DFT results

We ran DFT (r2SCAN) on RuNdAsO (P4/nmm) (remark: doubtful: the cell isn't fully relaxed) and found that its net magnetization is 0.75 μ_B/atom.
When the Sc-Mn-Ni-Pt compound ScMnNiPt (F-43m) (keeping the ScMnRhPt lattice) is calculated with HISS, the net magnetization is 1.50 μ_B/atom.
When calcium cobalt oxide (Ca2CoO3) (Immm) is calculated with r²SCAN+rVV10, the net magnetization is 0.17 μ_B/atom.
We ran hybrid DFT (HSE06) on iron chromium tin oxide (FeCr2SnO6) (R3) and found that its net magnetization is 0.20 μ_B/atom.
We ran DFT (PBEsol) on the V-Fe-Rh-Pt compound VFeRhPt (Pmmm) (+1% uniaxial deformation along [001]) (remark: doubtful) and found that its net magnetization is 0.43 μ_B/atom.
When nickel silver germanide (Ni4Ag4Ge) (I4/mmm) is calculated with BLYP, the net magnetization is 0.09 μ_B/atom.
We ran DFT (PBEsol) on chromium hafnium arsenide (CrHfAs2) (P-3m1) (biaxially strained by +1% in the (0001) plane) and found that its net magnetization is 0.00 μ_B/atom.
When Heusler SnCo2Sc (biaxially strained by -1.5% in the (001) plane) is calculated with DFT-LDA, the net magnetization is 0.25 μ_B/atom. Experiment gives unstrained SnCo2Sc (Fm-3m) a saturation moment per atom of 0.255 μB (at 4.2 or 5 K).